non-crystalline InGaZnO$_4$ formed by cooling at 270 kelvin per picosecond, Ga atom (bonded to 4 O; 3.29 Å from the defect) at an O vacancy holding one H (charge +1; as H on metal; the missing O was bonded to 2 In and 1 Zn; nearest metals Zn at 1.9 Å, In at 2.1 Å, In at 2.3 Å, Ga at 3.2 Å and Ga at 3.3 Å); HSE06 on r²SCAN geometries (remark: such values missed their lab check; a learned potential made the glass); NQCC C_Q for Ga-71 18.8 MHz